Simulation summary

DFT (r2SCAN) run on monoclinic Be₂Ge₂BiSb₃ [C2, #5] finished: ΔH_f = 0.06 eV per atom
PBEsol+D3 run on monoclinic BaAgBiSeS₂ [Pm, #6] (remark: doubtful: it includes the strain energy of another functional's geometry) finished: ΔH_f = -0.93 eV per atom